Simulation summary

polar o-Hf₀.₅Zr₀.₅O₂ with 6.25% of the cations replaced by Gd and 1.56% of the O sites left vacant as compensation, biaxially strained (+1%) (001) film, single Hf₁₅Zr₁₅Gd₂O₆₃ SQS, coherent polarization reversal through the tetragonal structure by r²SCAN+rVV10 (remark: not checked against measurements; the tetragonal structure is no minimum here, so the path may pass by others) -> ferroelectric switching barrier 52.6 meV per formula unit, ΔE(reversed − initial), same dopant site occupancy 20.5 meV per formula unit, half of the polarisation reversal 2P_s along the c-axis 45.4 μC cm⁻²
charge-compensated Gd/Ti co-doped polar orthorhombic Hf₀.₅Zr₀.₅O₂ (Pca2_1) with Gd on 6.25% and Ti on 3.12% of cation sites and vacancies on 1.56% of O sites, zero external stress, single Zr₁₅Hf₁₄Gd₂TiO₆₃ SQS cell, concerted ferroelectric switching by O migration across the cation layers via Pbcm by HSE06 on r²SCAN+rVV10 geometries (remark: not checked against measurements) -> ferroelectric switching barrier 161.7 meV per formula unit
yttrium-doped wurtzite Al₀.₇₅Sc₀.₂₅N (16.7% of cation sites), (0001) layer under equibiaxial strain of +3%, one Al₂₈Sc₁₂Y₈N₄₈ special quasi-random cell, domain-wall-free polarity inversion through the h-BN-like layered structure by r²SCAN+rVV10 (remark: not checked against measurements) -> ferroelectric switching barrier 99.8 meV per formula unit, ΔE(reversed − initial), same dopant site occupancy 2.4 meV per formula unit
HfO₂:(Ta,N) in the polar Pca2₁ phase, 3.12% cation-site Ta and 1.56% anion-site N, no applied stress, Hf₃₁TaO₆₃N quasirandom supercell (one configuration), homogeneous reversal via polar-spacer layer interchange by r²SCAN+rVV10 (remark: not checked against measurements; another path to the same state is lower) -> ferroelectric switching barrier 88.3 meV per formula unit
FE-phase HfO₂ (Pca21) with [Al] = 12.5% of cation sites, compensating [V_O] = 3.12% of O sites and the dopants filling consecutive cation c-planes one by one, mechanically free, Hf₂₈Al₄O₆₂ cell, lowest of the unconstrained pathways found for reversing the polarization of 32 formula units by PBEsol (remark: not checked against measurements) -> ferroelectric switching barrier 38.6 meV per formula unit
polar o-Hf₀.₅Zr₀.₅O₂ with 6.25% of the cations replaced by B and 1.56% of the O sites left vacant as compensation, zero stress, one Hf₁₅Zr₁₅B₂O₆₃ SQS supercell, coherent switching path through the t-phase by LDA (remark: not checked against measurements; the tetragonal structure is distorted) -> ferroelectric switching barrier 85.8 meV per formula unit, ΔE(reversed − initial), same dopant site occupancy 13.5 meV per formula unit, half of the polarisation reversal 2P_s along the c-axis 47.9 μC cm⁻²
magnesium-doped wurtzite ZnO (25% of cation sites), zero stress, single Zn₃₆Mg₁₂O₄₈ SQS, homogeneous polarization switching via the nonpolar h-BN-like phase by r²SCAN (remark: not checked against measurements) -> ferroelectric switching barrier 73.5 meV per formula unit, ΔE(reversed − initial), same dopant site occupancy 0.0 meV per formula unit
wurtzite GaN with B on 4.17% of the cation sites, (0001) film at 0% biaxial strain, one quasi-random Ga46B2N48 cell, uniform polarization reversal through the layered hexagonal structure by r²SCAN+rVV10 (remark: not checked against measurements) -> ferroelectric switching barrier 538.9 meV per formula unit, ΔE(reversed − initial), same dopant site occupancy 0.0 meV per formula unit